First-principles data

Task: estimate the DFT (r2SCAN) result for Ta_Hf–N_O in baddeleyite-type hafnium(IV) oxide (O site, CN = 3 (Hf), d_avg = 2.08 Å, M = 0 μB (q = +2), 1 μB (q = +1)) (remark: one charge is never the lowest (negative U); the host also self-traps holes; such energies were too low in their lab check).
Answer: vertical photoionization energy (hole release from charge +2) 4.23 eV

Q: What does DFT (r2SCAN) give for the Ag_Sr defect in cubic strontium titanium trioxide?
A: The Bader charge of the Ag atom (defect charge +3) is 1.19 e, the Bader charge of the Ag atom (defect charge +1) is 1.14 e and the Bader charge of the Ag atom (defect charge -1) is 0.69 e.

Q: What does LAK on r²SCAN geometries give for an O atom (bonded to 3 In and 1 Ga at 1.90 to 2.26 Å) in amorphous In-Ga mixed oxide with a molar In-to-Ga ratio of 2:1 (sample 6, generated by quenching, no defect introduced) (remark: such values missed their lab check; a learned potential made the glass)?
A: The quadrupole coupling C_Q of ¹⁷O is 1.84 MHz.

Q: What does DD-PBE0 on HSE06 geometries give for the Ru_Zr defect in monoclinic zirconium(IV) oxide in P21/c, #14 (charge -3, spin 1/2, about C1 symmetry, nucleus: Zr with 7 O at 2.01 to 2.30 Å and 1 Ru at 2.79 Å, 2.79 Å from the atom with the most spin) (remark: hardly checked against measurements for such a metal; this charge is never the stable one; the isotropic part is numerically unsure by about 3 MHz; the isotropic part lacks core polarization)?
A: The isotropic ⁹¹Zr hyperfine coupling a is 1.83 MHz.

Task: estimate the HSE06-D3(BJ)//r²SCAN+rVV10 result for the etch step (*Si)GeH3 + *Ge-H → *Si + *Ge + GeH4(g) (GeH4 leaving, with a neighbour's H; once the site has reacted with 2 H2) on (2×1)-reconstructed Si0.5Ge0.5(100) surface with each dimer atom terminated by one hydrogen atom (Ge center with bond distances of 1.53, 1.53 and 1.54 Å to H and 2.40 Å to Si before reaction, 2.40 Å bond cleaved, 1.22 nm² simulation cell) (remark: its k-points omit Γ, so the gap may be too wide; one random arrangement of the alloy).
Answer: theoretical gap of the thin slab with its surface states (before the step) 2.21 eV, highest occupied level of the slab (before the step, relative to vacuum) -5.31 eV, lowest unoccupied level of the slab (before the step, relative to vacuum) -3.11 eV and theoretical gap of the thin slab with its surface states (at the transition state) 0.91 eV

Task: estimate the PBE0-D3(BJ)/SMD//B3LYP-D4 result for the aqueous cleavage of the Al-N bond of [Al(OH)3-NH2]⁻ (a cluster model of AlN in an alkali) by HF (3 further explicit waters, etchant at 1 mol/L, a path on which the metal first binds the new group) (remark: this method missed its lab check; the metal has fewer neighbors than in many solids, so may react far more easily than its film; the metal may hold too few waters; ωB97M-V's barriers on metals are below measured ones).
Answer: Gibbs energy barrier at 25 °C (largest rise from the reactants or any minimum reached first) 12.7 kJ/mol

Task: estimate the r²SCAN+rVV10 on rev-vdW-DF2 geometries result for an ordered monolayer of the carboxylic acid C9H18O2 (R-COOH → RCOO* + ½ H2, R = octyl) on β-Mo2N, clean (001) surface (3.69 molecules/nm², 2 per cell) (remark: not checked against measurements; r2SCAN+rVV10's magnetism here may be an artefact; the uncoated surface has a lower, rebuilt form).
Answer: reaction energy per molecule (from the uncoated surface and the gas, negative if favourable) -3.09 eV

Task: estimate the r²SCAN+rVV10 result for the reaction Si-Si + H2 → Si-H + H-Si of one molecule with one Si-Si bond in amorphous Si40O70 (SiOₓ, x = 1.75) (at one 2.33 Å bond picked for a low transition state and as typical, with the attacked Si bonded to 3 O and 1 Si, and the leaving Si to 2 O and 2 Si at angles of 103°, 113° and 114° to the bond) (remark: this method missed its lab check on reaction energies; the glass is a bond-switching model).
Answer: reaction energy (from the free gas and the empty glass, negative if favourable) 0.46 eV

Q: What does transition-state theory with Eckart tunneling on ωB97M-V//ωB97X-D3(BJ) give for the protonolysis reaction GeCl4(g) + H2O2(g) → GeCl3OOH(g) + HCl(g) (remark: this method missed its lab check on rates)?
A: The log10 of the rate constant in cm³ molecule⁻¹ s⁻¹ (100 °C, high-pressure limit) is -27.1, the log10 of the rate constant in cm³ molecule⁻¹ s⁻¹ (200 °C, high-pressure limit) is -24.2, the log10 of the rate constant in cm³ molecule⁻¹ s⁻¹ (300 °C, high-pressure limit) is -22.3 and the log10 of the rate constant in cm³ molecule⁻¹ s⁻¹ (400 °C, high-pressure limit) is -21.0.

Q: What does r²SCAN on HSE06 geometries give for Zn_In–Ge_In in bixbyite diindium trioxide (charge +1, spin 1/2, on the In site with 6 O at a mean 2.18 Å and the In site with 6 O at a mean 2.19 Å, about C1 symmetry, nucleus: Ge with 6 O at 1.89 to 1.98 Å, part of the defect, 5.23 Å from the atom with the most spin) (remark: a lower, rearranged state exists; the sign means little, as η is near 1)?
A: The quadrupole coupling eQVzz/h of ⁷³Ge is -12.1 MHz.

Q: What does transition-state theory on HSE06-D3(BJ)//r²SCAN+rVV10 give for the etch step H(g) → H (on its neighbour C), with the surface's C-C parted (the first reaction of H• near the C-C back bond of (*C)2(*CF)CF) on diamond(100)-(2×1):F, one F on each dimer atom (surface area of 1.01 nm² per cell) (remark: this method missed its lab check on barriers; a higher saddle may lie on the way; another bond may react more easily; semilocal DFT tends to lower or remove radicals' barriers)?
A: The log10 of the rate of crossing the barrier in s⁻¹ (from the gas at 1 Torr, per free site, 25 °C) is -24.0, the log10 of the rate of crossing the barrier in s⁻¹ (from the gas at 1 Torr, per free site, 250 °C) is -11.7 and the log10 of the rate of crossing the barrier in s⁻¹ (from the gas at 1 Torr, per free site, 600 °C) is -5.2.

Q: What does RPBE give for zirconium at the coincidence interface joining Ru(0001) to β-Si3N4(0001) (1 solute per 1.58 nm², 25:3 surface unit cell match, twist angle 30°, Si3N4 strain 2.6% and 2.6%) (remark: the same calculation in r2SCAN missed its lab check; an idealized interface, with no sites tried inside the Si3N4; the fracture surfaces are metastable; includes a transfer of charge that parted faces wouldn't have)?
A: The Rice-Wang change in the work of separation per solute atom (negative if embrittling) (solute on the Si3N4 fracture surface) is 0.17 eV.